First-principles data

We ran HISS on the RbCuO2 (100) surface (space group Cmcm) (film 7.3 angstroms in thickness) (remark: doubtful: it includes the strain energy of another functional's geometry) and found that its surface energy is 0.24 J/m². We ran AM05 on NaLi2Rh3S6 (space group R-3) and found that its calculated band gap is 0.89 eV. We ran r²SCAN+SOC on the CaY2Ag6 (10-10) surface (space group P6/mmm) (film 14.0 angstroms in thickness) and found that its work function is 3.82 eV. We ran GGA-PBEsol on In2Au6SnSb (space group Pmm2) and found that its calculated band gap is 0.00 eV. We ran r2SCAN meta-GGA on the (100) surface of Hf3Al2 (space group P42/mnm) (7.5 Å film) and found that its surface energy is 2.15 J/m². We ran HSE06 hybrid DFT on the NaO (010) surface (space group Immm) (film 4.8 angstroms in thickness) and found that its electron affinity is 1.50 eV. When a two-dimensional crystal of NbWSSe3 (space group Pmn21) (2 monolayers) is calculated with r2SCAN meta-GGA (remark: doubtful), the work function is 5.67 eV. When P substituting for O (3-fold site) in CaMgAsO4F (space group C2/c) (4.17% P) is calculated with HSE06 hybrid DFT, the lattice constant a is 6.767 Å, the lattice constant b is 9.008 Å, the lattice constant c is 7.192 Å, the mean distance from the doped site to its nearest neighbour is 2.185 Å and the change in volume per atom is 2.910 %. When Al on the Cd site (Al(Cd)) (site 1 of 5) in Cd5ZnSe6 (space group P1) (1 of 10 replaced) is calculated with HSE06 hybrid DFT (remark: doubtful: it includes the strain energy of another functional's geometry), the substitution energy is 0.74 eV. We ran r2SCAN meta-GGA on a neutral P vacancy defect (Vac(P)) (site 5 of 5) in Ta3Nb5P8 (space group P1) (32-atom supercell) and found that its calculated gap between filled and empty levels is 0.000 eV. When the InAl4P4As (11-20) surface (space group R3m) (film 5.9 angstroms in thickness) is calculated with HLE16, the electron affinity is 5.49 eV. When the PbCdOCl2 (001) surface (space group P21/c) (film 8.9 angstroms in thickness) is calculated with HSEsol, the ionization energy is 7.47 eV.